## MoP2O7 [P2_1]
r2SCAN+U results
hole mass (along b): 6.3 m_e
hole mass (at 18° from a): 10 m_e
hole mass (at 18° from the normal to the ab plane): 18 m_e

## Sr2Mg6Al [C2/m]
DFT (r2SCAN) results
colour CIELAB (L*): 87
colour CIELAB (a*): 1
colour CIELAB (b*): 1
colour CIELAB (C*): 1

## TaNbVW [F-43m]
DFT (r2SCAN) results
elastic constant (C11): 311 GPa
elastic constant (C12): 134 GPa
elastic constant (C44): 67.8 GPa

## Zr2RhPd [Pmc2_1]
DFT (r2SCAN) results
nearest neighbours (Zr–Rh): 2.67 Å
nearest neighbours (Zr–Pd): 2.78 Å

## KTaOI4 [C2]
DFT (r2SCAN) results
r2SCAN gap without the coupling: 1.13 eV

## CsCuOsBr6 [P312]
hybrid DFT (HSE06) results
calculated band gap: 0.67 eV

## CaWBO5 [C2/c]
r2SCAN+U results
Neel temperature: 16 K
mean field temperature: 50 K
Curie Weiss temperature: 46 K
magnon bandwidth: 55 meV
fastest magnon speed: 2.5 km/s
slowest magnon speed: 0.73 km/s

## C4H16In2N2Sb2Se7 [C2/c]
r2SCAN+SOC results
valence spin splitting: 0.00 meV
valence spin splitting coefficient α: 0.00 eV Å
conduction spin splitting: 0.00 meV
conduction spin splitting coefficient α: 0.00 eV Å

## Li2Ga3VO8 [P1]
DFT (r2SCAN) results
mean Bader basin volume (Li): 3.3 Å³
mean Bader basin volume (Ga): 9.1 Å³
mean Bader basin volume (V): 7.5 Å³
mean Bader basin volume (O): 17.4 Å³

## ScHfZrCu [P4mm]
DFT (r2SCAN) results
states at the Fermi level per eV per atom of its element (Sc 3d): 1.34
states at the Fermi level per eV per atom of its element (Hf 5d): 0.76
states at the Fermi level per eV per atom of its element (Zr 4d): 1.05
states at the Fermi level per eV per atom of its element (Cu 3d): 0.10

## ordered Cs0.75Li0.25F [C2/m]
DFT (r2SCAN) results
mean electron effective mass: 0.49 electron masses

## MgTiZn3 [P-1]
DFT (r2SCAN) results
nearest neighbours (Zn–Zn): 2.58 Å
nearest neighbours (Mg–Zn): 2.66 Å
nearest neighbours (Ti–Zn): 2.73 Å

## K2TcBr6 [Fm-3m]
r2SCAN+rVV10 results
formation energy: -1.27 eV per atom

## Cs2CaIBr3 [Immm]
r2SCAN+rVV10 shifted to the HSE06 gap results
onset of direct absorption at 1 per μm: 5.47 eV
calculated onset above band gap: 0.21 eV
onset of direct absorption at 10 per μm: 5.99 eV
direct absorption at 589 nm: 0.00 per μm
efficiency of an ideal solar cell 0.5 μm thick by direct absorption: 0.0 %

## MgAg6Ga4 [P-6m2]
DFT (r2SCAN) results
permittivity at 633 nm (ε1): -14
permittivity at 633 nm (ε2): 13

## BaBe(AsO4)F [Cc]
DFT (r2SCAN) results
energy above hull: 0.0 meV/atom
cohesive energy: 5.28 eV/atom
density: 4.74 g/cm³